Within LAK on r2SCAN geometries, an In atom (with a share of the trapped electrons; neighbours O at 2.19 and 2.44 Å; nearest metal Zn at 3.35 Å; 2.91 Å from the defect) at an O vacancy holding one H (charge -1; as H on metal; the missing O was bonded to 3 In; nearest metals In at 2.0 Å, In at 2.6 Å, In at 2.9 Å, Zn at 3.1 Å and In at 3.6 Å) in amorphous InGaZnO4 of low density (4.75 g/cm³) (remark: such values missed their lab check, which had only other elements; a learned potential made the glass; metals trap two of the electrons, and in HSE06 such forms are almost never as stable as charge +1) is found to have a C_Q(¹¹⁵In) of -288 MHz and an EFG tensor asymmetry of 0.76.